formula, space group, case, theory, result
orthorhombic Ti4PtNiAl6, "Imm2, #44", -, r²SCAN, lattice constant a 3.887 Å; lattice constant b 3.906 Å; lattice parameter c 23.79 Å; D_calc 5.583 g cm⁻³; ⟨dNN⟩ 2.720 Å; shortest Ti nearest-neighbour distance 2.690 Å
cubic W3Pt, "Pm-3n, #223", -1% equibiaxial strain in (001), r²SCAN, density of electronic states g(E) within roughly 0.2 eV on either side of the Fermi level 0.857 states/eV per atom; strain energy 6.918 meV atom⁻¹; average of the two in-plane principal stresses (tension taken as positive) -7.182 GPa